DFT results

With DFT (r2SCAN), we obtain for Ca2Pd2Zn (Immm) (+5.4% shear strain between [010] and [100]) a mean nearest-neighbour distance of 2.724 Å, a shortest Ca–X distance (X in the first shell) of 3.006 Å and a longest Ca–X distance (X = first-shell neighbor) of 3.766 Å.
Calculations on Ga3PAs2 (P-3m1) (on the lattice of In3PAs2) with r2SCAN+D3(BJ) yield an electronic density of states near the Fermi level (within about 0.2 eV) of 0.600 states/eV per atom.
With HSE06+D3(BJ), we obtain for monoclinic C5FeO5 (C2/c) a calculated Eg^dir of 4.904 eV.
With BEEF-vdW, we obtain for Sr2MnReO6 (Fm-3m) (at 16 GPa) (remark: doubtful) a volume of 11.4 Å3/atom.
With WC, we obtain for FePt6Zn (P4/mmm) an electronic density of states near the Fermi level (within about 0.2 eV) of 0.806 states/eV per atom, a spin polarisation in the vicinity of the Fermi level of 2.98 %, a largest local magnetic moment (spin contribution) of 3.093 Bohr magnetons and a local orbital moment on the most magnetic species of 0.043 Bohr magnetons.
Calculations on orthorhombic SSe2Te3Zn6 (Pmm2) with Stillinger-Weber (force field) yield a G_VRH of 32.24 GPa, a polycrystalline Young's modulus (Hill) of 85.14 GPa, a Poisson's ratio (Voigt–Reuss–Hill average) of 0.320, a longitudinal wave velocity of the polycrystalline aggregate of 4.794 km/s, a transverse elastic wave velocity in the polycrystal of 2.466 km/s and a Debye temperature derived from elastic moduli of 280.5 K.
Calculations on monoclinic Ag3OPSe3 (Cm) with MACE-MPA-0 (machine-learned potential) yield a ΔEf of -0.38 eV per atom.
With DFT-LDA, we obtain for monoclinic MnS2Se2V2 (C2/m) (parallel spin configuration) an electronic density of states near the Fermi level (within about 0.4 eV) of 0.873 states/eV per atom, a spin polarisation in the vicinity of the Fermi level of -14.84 % and a largest local magnetic moment (spin contribution) of 1.723 Bohr magnetons.